First-principles data

CuRbCl3 (No. 140)
functional: PBEsol+D3(BJ)
density of states within about 0.2 eV of the Fermi energy: 0.190 states/eV per atom

PdCr2Te6, two-dimensional structure
functional: r2SCAN+rVV10
vacuum work function: 5.36 eV

wurtzite GaAs (No. 186), tantalum dopant on a gallium site, 1 out of 24
functional: DFT-r2SCAN
net spin magnetisation per cell: 2 μ_B
largest atomic spin magnetic moment: 1.055 μ_B

Ga8Te3S5 (No. 1), bromine dopant on a sulfur site (site 4 of 5), 1 out of 10
functional: r2SCAN+D3(BJ)
remark: doubtful
substitutional energy: 1.22 eV

MoLiNa2O3F3 (No. 146)
functional: DFT-HSE06
cell volume per atom: 12.5 Å3/atom

AlRu2Nb (No. 225), cobalt dopant on a ruthenium site, 1 out of 16
functional: DFT-HSE06
substitutional energy: 2.09 eV

Cd3HgZnS5 (P1), Cu substituting for Cd (site 1 of 3), 1 in 9
functional: vdW-DF-C09
calculated largest Eg near the Fermi energy: 0.711 eV
calculated energy gap between occupied and unoccupied states: 0.000 eV

Cu8Sb (No. 139), (100) surface, 7.8 Å thick layer
functional: DFT-r2SCAN
surface energy γ: 1.36 J/m2

ZnTaTiC (No. 160), (11-20) surface, 4.6 Å thick layer
functional: GAM
density of states within about 0.2 eV of the Fermi energy: 0.834 states/eV per atom

Al3Ga2N5 (No. 12)
functional: DFT-HSE06
formation energy: -0.82 eV per atom

La4Zn2O (I4/mmm), (001) surface, 7.3 Å film
functional: GAM
remark: doubtful: it includes the strain energy of another functional's geometry
surface energy γ: 0.52 J/m2

Y3La5S8 (No. 166), neutral lanthanum vacancy (site 1 of 3), 32-atom supercell, referenced to the pure elements
functional: PET-MAD-S 1.6 (machine-learned potential)
formation energy E_f: 2.27 eV